Calculated properties

| Crystal | Symmetry | Case | Method | Remark | Surface energy σ [J/m2] |
|---|---|---|---|---|---|
| Tl3BiO3 | P213 | (211) surface | r²SCAN | perhaps lowered by a distortion | 0.19 |
| B19 IrW (100) surface | Pmma, No. 51 | - | r²SCAN | - | 2.84 |
| HfNb2C3 | P4/nmm | (110) surface | r²SCAN | - | 1.60 |
| YNa4Sb3Se8 (01-12) surface | R-3m, No. 166 | - | r²SCAN | - | 0.30 |
| Tc2Cr3C4 (01-12) surface | R3m, No. 160 | no spin | r²SCAN | - | 3.25 |
| Pb3O4 | P42/mbc | (110) surface | r²SCAN | - | 0.28 |
| YB2C2 (103) surface | I4/mcm, No. 140 | - | r²SCAN | - | 1.87 |
| MgZr3N4 | I4/mmm | (001) surface | r²SCAN | - | 1.46 |
| Bi3PbAgTe3 (221) surface | Pm-3m, No. 221 | - | r2SCAN+rVV10 | perhaps lowered by a distortion | 0.44 |
| CuTe2 (100) surface | Pa-3, No. 205 | - | LDA | - | 0.36 |
| Zn4HgTe5 (100) surface | P21, No. 4 | - | r2SCAN+rVV10 | - | 0.34 |
| LaPt4Cu | P-6m2 | (11-22) surface | r²SCAN | - | 1.65 |
| TlK2P7 (22-1) surface | Cc, No. 9 | - | r2SCAN+rVV10 | - | 0.26 |
| CuAsSe (010) surface | Pnma, No. 62 | - | r²SCAN | - | 0.44 |
| Bi2AlCs3 (110) surface | Immm, No. 71 | - | r2SCAN+rVV10 | - | 0.14 |
| SnPtS4 (01-14) surface | P-3m1, No. 164 | - | r2SCAN+rVV10 | - | 0.64 |
| Hf3O (10-11) surface | R-3c, No. 167 | - | r²SCAN | - | 2.24 |
| TaAgSi2O7 (001) surface | P4bm, No. 100 | - | r²SCAN | may be polar | 0.68 |
| TiWO4 | Cmmm | (112) surface | r2SCAN+rVV10 | - | 1.59 |
| GaGeSiP | R3m | (01-15) surface | r²SCAN | may be polar | 1.26 |
| AlTaO4 | Pbcn | (010) surface | r²SCAN | - | 1.40 |
| Bi3Se4 | R-3m | (0001) surface | r2SCAN+rVV10 | - | 0.16 |
| Cd2Sc2O (102) surface | P4/nmm, No. 129 | - | r2SCAN+rVV10 | - | 1.23 |
| Mo3O6F2 | P2/m | (10-3) surface | r²SCAN | perhaps lowered by a distortion | 0.67 |